DFT results

## wurtzite ZnO in P63mc, Cr on Zn's site, charge +1, 3 unpaired electrons
r²SCAN results
distance from Cr to O (the 2 nearest O): 1.89 Å
stretching force constant between Cr and O (the 2 nearest O): 11.7 eV/Å²
distance from Cr to O (the 3rd to 4th nearest O): 1.92 Å
stretching force constant between Cr and O (the 3rd to 4th nearest O): 8.2 eV/Å²

## first transition state in the aqueous cleavage of the Si-O bond of Si(OH)3-OH by F⁻, 4 further explicit waters, etchant at 1 mol/L, associative path; at this point: Si-F forms
ωB97M-V/SMD//B3LYP-D4 results
Si-O Wiberg bond order (bond to the leaving group): 0.71
intrinsic atomic orbital charge on the central Si: 1.90 e
intrinsic atomic orbital charge on the leaving O: -0.93 e
Si-F Wiberg bond order (forming bond): 0.24